Calculations on an In atom (neighbours O at 2.09 and 2.14 Å; H at 2.02 Å; nearest metal Zn at 3.24 Å; 1.59 Å from the defect) with the most spin in its sphere at an O vacancy holding one H (charge 0; as H on metal; the missing O was bonded to 2 In and 2 Zn; nearest metals In at 1.6 Å, In at 2.1 Å, Zn at 2.3 Å, Zn at 3.1 Å and Zn at 3.5 Å) in amorphous indium gallium zinc oxide with an atomic ratio of In:Ga:Zn = 5:1:6 with LAK on r²SCAN geometries (remark: a learned potential made the glass; it may ionize in a larger cell; this form is never the stable one in HSE06) yield a l = 0 component of the spin population in the atom's PAW augmentation sphere of 0.232 electrons, a l = 1 projected spin population in the atom's PAW augmentation sphere of 0.091 electrons and a d-orbital spin population in the atom's PAW sphere of -0.009 electrons.
With r²SCAN-D4/SMD//B3LYP-D4 with no outer waters and a literature proton hydration energy, we obtain for the reaction [Sc(C₂H₅NO₂)(OH)(H₂O)₄]²⁺ ⇌ [Sc(C₂H₄NO₂)(OH)(H₂O)₄]⁺ + H⁺ in aqueous solution (ligand, in any protonation state: glycinate) (remark: the same calculation in ωB97M-V/SMD missed its lab check; the method's mean absolute error on like measurements is 4.0 log units) an acid dissociation constant (pKa) at 25 °C of 4.4.
With LAK ΔSCF on r²SCAN geometries, we obtain for an O atom (neighbours Ga at 1.85 Å (which has 4 O), Zn at 1.91 Å (4 O), In at 2.16 Å (5 O); 1.68 Å from the defect) at an O vacancy (charge +2; the missing O was bonded to 1 In, 1 Ga and 2 Zn; nearest metals Zn at 1.9 Å, Ga at 2.0 Å, Zn at 2.4 Å, In at 2.5 Å and Ga at 3.2 Å) in amorphous InGaZnO4 (remark: not checked against measurements; a learned potential made the glass; without the cell's charged background, about 0.2 eV higher per unit of positive charge) an EB(O 1s) − ⟨EB(O 1s, defect-free film)⟩ of 0.23 eV.
With CCSD(T)//ωB97X-D3(BJ), we obtain for the gas-phase formation of BH₃ and SiH₃Br from BH₂Br and SiH₄ via ligand exchange (remark: not checked against measurements) a heat of reaction ΔH at 298 K of 7.2 kJ/mol.
Calculations on one niobium atom on free-standing monolayer 1H-MoTe₂ with oxygen in place of one tellurium of the upper face with r²SCAN+rVV10 (remark: this method missed its lab check) yield an E_ads at the most favorable site, referenced to the isolated atom, positive for binding of 5.33 eV, a lowest-energy-site energy with respect to bulk niobium of 1.43 eV and a relative energy of the deepest site (zero: adatom on pristine sheet) of -3.17 eV.
Calculations on SiHI₂ adsorbed on Ni/Si-terminated NiSi(111) precovered with 1.3 iPr-amd per nm² (1.54 nm² cell, iPr-amd: N,N'-diisopropylacetamidinate) with rev-vdW-DF2 (remark: this method missed its lab check on clean surfaces; an adsorbed state may be short-lived; the clean surface's cell may differ in width) yield a ΔE_ads relative to the clean surface (positive = weaker adsorption) of 0.23 eV.
Calculations on Sc on Hf's site in HfSiO4 (I41/amd) (net spin 1 μB at charge 0 and 0 μB at charge -1) with DFT-HSE06 (remark: the same atoms are lower as another defect; such values missed their lab check) yield an effective phonon energy ħΩ in charge state 0, along the 0/-1 configuration coordinate of 30 meV, a reorganization energy in charge state -1, from the optimized geometry of charge state 0 of 1.44 eV, a Huang–Rhys factor on the q = -1 potential energy surface, starting from the q = 0 structure of 35, an effective phonon energy ħΩ in charge state -1, along the 0/-1 configuration coordinate of 36 meV and an emission FWHM at 0 K for electron capture in charge state 0 of 0.64 eV.
With LAK on r²SCAN geometries, we obtain for an In atom (bonded to 6 O; 3.40 Å from the defect) at an O vacancy holding one H (charge +1; as H on metal; the missing O was bonded to 4 In; nearest metals In at 2.0 Å, In at 2.2 Å, In at 2.4 Å, In at 2.6 Å and In at 3.3 Å) in a-InGaO (In:Ga = 3:1) (remark: such values missed their lab check, which had only other elements; a learned potential made the glass; the sign means little, as η is near 1) a ¹¹⁵In quadrupole coupling C_Q (eQV_zz/h) of -146 MHz.
Calculations on an F atom (in F3S; bonded to S; F-S 1.75 Å; one of 2 alike) of reacted SF4 (split into F3S (on Ge) and F (on Si)) on Si₀.₅Ge₀.₅(100)-(2×1) with the dangling bond of every dimer atom saturated by one H (coverage 0.82 per nm²) with r²SCAN ΔSCF on r²SCAN+rVV10 geometries (remark: not checked against measurements; one random arrangement of the alloy; other products may be lower) yield a F 1s chemical shift referenced to gas-phase SF₄, mean of 4 F bonded to S of -5.15 eV, a ΔBE_i(F 1s) vs. gas-phase SF₄ (F bonded to S), mean over 4 such atoms of -2.60 eV and a screening contribution to the F 1s CLS with respect to F bonded to S in SF₄(g), averaged over 4 such reference atoms of -2.55 eV.
Calculations on the (Li_Al–Ti_Al) defect complex in AlN (charge +1, spin 1, about C1 symmetry, nucleus: Li with 4 N at 1.91 to 2.28 Å, part of the defect, 2.16 Å from the atom with the most spin) with PBEsol on HSE06 geometries (remark: the ground state is unsure) yield a ⁷Li isotropic hyperfine coupling constant of -5.86 MHz, an anisotropic ⁷Li hyperfine constant b (A∥ = a + 2b) of -1.18 MHz, a ⁷Li quadrupole coupling constant (QCC) of 0.27 MHz and a N↑ − N↓ in the atom's Voronoi cell of 0.065 electrons.
Calculations on the reaction Si-O + CH3OH → Si-OCH3 + H-O of one molecule with one Si-O bond in amorphous organosilica (SiCOH) with a quarter of its siloxane linkages replaced by Si-CH₂-Si (represented by Si₃₂C₁₆O₄₈H₃₂) (at one 1.62 Å bond picked as typical, with the attacked Si bonded to 3 O and 1 C, and the leaving O to 2 Si at an angle of 143° to the bond) with transition-state theory on r²SCAN+rVV10 (remark: not checked against measurements; the glass is a bond-switching model; may be several orders of magnitude too high; rough, as the saddle's unstable mode wasn't resolved; a higher saddle may lie on the way; no tunnelling or back reaction) yield a log₁₀ of the elementary-step rate constant in s⁻¹ once the molecule has reached the bond, at 25 °C of -28.0 and a common logarithm of the rate per bond in s⁻¹ at sorption equilibrium with 1 bar of gas at 25 °C of -28.0.
Calculations on the etch step (*O)Si(OH)3 + H2O(g) + H2O(g) → *OH + H2O(g) + Si(OH)4(g) (H2O breaking the last Si-O back bond, with a second H2O as the proton's relay; once the site has reacted with 2 H2O) on α-quartz SiO2(10-10) with 7.6 vicinal silanols per nm² (1.31 nm² cell) with r²SCAN+rVV10 (remark: other bonds change too) yield a top of the slab's occupied states relative to vacuum at the end of the step, with any evolved gas removed of -8.13 eV, a slab LUMO energy vs. vacuum after reaction, with any gas-phase product removed of -1.80 eV and an outward surface dipole change per cell from before to after the step, with any gas-phase product removed of -0.08 e Å.